2H-CuFeO2 (space group P6_3/mmc, hexagonal) / r2SCAN+U / hole mass (in the ab plane) 3.8 m_e / hole mass (along c) 14 m_e
Rb3AcNp2Te6 (space group C2/m) / r2SCAN+rVV10 / hole mass (at 13° from a) 0.43 m_e / hole mass (at 13° from the normal to the ab plane) 2.0 m_e / hole mass (along b) 2.2 m_e
NiSn(PO4)2 (space group P2_1/m, monoclinic) / r2SCAN+U / hole mass (at 6° from [101]) 16 m_e / hole mass (along b) 20 m_e
MgGa2SiAs4 (space group I-42m, tetragonal) / r2SCAN / hole mass (in the ab plane) 0.48 m_e / hole mass (along c) 0.38 m_e
CaGe2NbO7 (space group C2, monoclinic) / r2SCAN / hole mass (at 15° from [101]) 5.6 m_e / hole mass (along b) 32 m_e / hole mass (at 6° from [10−1]) 36 m_e
Mg2ZnBN3 (space group P6_3/mmc, hexagonal) / r2SCAN / hole mass (in the ab plane) 0.54 m_e
CH4N4O2 (space group Fdd2) / r2SCAN+rVV10 / hole mass (along c) 2.4 m_e / hole mass (along a) 6.7 m_e / hole mass (along b) 16 m_e
LiSrAlF6 (LiSAF) / r2SCAN / hole mass (in the ab plane) 28 m_e / hole mass (along c) 18 m_e